First-principles data

formula; space group; case; theory; remark; result; measured
BaCuAs2O7; #14; -; r2SCAN+U; -; "modulus of rigidity 30 GPa; elastic modulus 77 GPa"; -
Sr2Te7O16; #5; -; HSE; -; calculated E_gap 3.98 eV; -
Li3AgTa2Nb2O12; #201; -; HSE; without LO-TO splitting; highest-frequency Γ mode without LO–TO splitting 920 1/cm; -
2H-SnS2; P-3m1; -; vdW-DF-cx; -; enthalpy of formation -0.45 eV/atom; formation enthalpy = -0.5307 eV/atom (hexagonal, 298.15 K)
Co-Al compound Co17Al15; #225; -; r²SCAN; -; B_0 184 GPa; -
Li-Ta-Co-Ga compound LiTaCoGa; #216; -; HSE; -; calculated E_gap 1.59 eV; -
HfTaGeAs3; #25; -; GGA-PBEsol; -; "modulus of rigidity 68 GPa; elastic modulus 175 GPa"; -
InSnSe3 (indium tin selenide); #148; -; HSE06+D3; -; "HSE06-calculated scattering efficiency S of the strongest Raman band above 50 cm⁻¹ 7737.8 10⁻⁹ per cm and steradian; HSE06-calculated total Raman efficiency S_tot for shifts above 50 cm⁻¹ without LO lines 20727.0 10⁻⁹ per cm and steradian; strongest-peak-to-total Raman area ratio A_peak/A_total (HSE06) 37 %; highest zone-centre vibrational wavenumber from HSE06, excluding the LO shift 250 1/cm"; -
Ag3Zn5Al3; P3m1; -; r2SCAN, from the Fermi surface; -; mean plasma frequency 6.54 eV; -
Ba7Ru8O24; Pm-3m; (210) surface; r²SCAN; -; surface energy 1.18 J m-2; -
Ta2Cr4Si5; Ibam; -; GGA-PBEsol; -; "volumetric mass density 8.48 g/cm^3; signed distance to the hull of all other phases (positive above) -11 meV per atom; N(E_F) 0.78 per eV per atom"; -
Hg3TaF6 (mercury tantalum fluoride); #12; -; r2SCAN+rVV10; -; enthalpy of formation -2.43 eV/atom; -
PtIrO2 (platinum iridium oxide); #166; -; r²SCAN; -; "phonon-limited resistivity at 300 K along the most conductive direction (r2SCAN) 7.04 μΩ cm; resistivity anisotropy ρ_max/ρ_min (r2SCAN) 97.35; r2SCAN electron-phonon resistivity at 77 K in the Ziman approximation 2.34 μΩ cm; r2SCAN phonon-limited TCR at 300 K 0.342 % per K; Drude transport lifetime τ_tr at T = 300 K 29.2 fs; Drude plasma frequency calculated with r2SCAN 4.00 eV"; -
PtSiP; P21/c; (100) surface; r²SCAN; -; surface energy 1.12 J m-2; -
TeO2; #154; (10-11) face; r²SCAN; -; surface energy 0.57 J m-2; -
Al2SeO6; #58; -; r²SCAN; -; "a-axis lattice thermal conductivity at 300 K (r2SCAN, phonon BTE) 22.65 W/(m K); r2SCAN lattice thermal conductivity κ_L in the b direction at 300 K from the phonon Boltzmann equation 30.23 W/(m K); lattice thermal conductivity κ_L in the c direction at 300 K from the phonon BTE with the r2SCAN functional 28.28 W/(m K); phonon mean free path at 50% cumulative lattice thermal conductivity at 300 K (BTE, r2SCAN) 70.1 nm; directionally averaged lattice thermal conductivity κ_l at 300 K for a monoisotopic composition (Peierls–Boltzmann equation, r2SCAN) 27.65 W/(m K); Γ_4ph/Γ_total of heat-carrying phonons at 300 K (r2SCAN, BTE) 1.7 %"; -